{"compound": "TaAlSi (113)", "space_group": "#43", "method": "DFT-r2SCAN", "surface energy [J/m2]": 2.16}
{"compound": "CrAs (20-23)", "space_group": "#194", "method": "DFT-r2SCAN", "surface energy [J/m2]": 1.34}
{"compound": "TiTa2C3 (103)", "space_group": "#71", "method": "DFT-r2SCAN", "surface energy [J/m2]": 1.79}
{"compound": "ZnAl2GeN4", "space_group": "Pmn21", "system": "(210) surface", "method": "DFT-r2SCAN", "surface energy [J/m2]": 2.14}